DFT results

* 4-layer stack of BN in Ab Bc Cb Ba stacking, stacking written from the bottom layer up, anion sites capitalized: rev-vdW-DF2 with spin-orbit coupling (remark: not checked against measurements) V_2 − V_1 (mean electrostatic potential at each layer's atoms, layers numbered from the bottom) 160.8 mV, V_3 − V_2 (mean electrostatic potential at each layer's atoms, layers numbered from the bottom) 6.6 mV, V_4 − V_3 (mean electrostatic potential at each layer's atoms, layers numbered from the bottom) 105.0 mV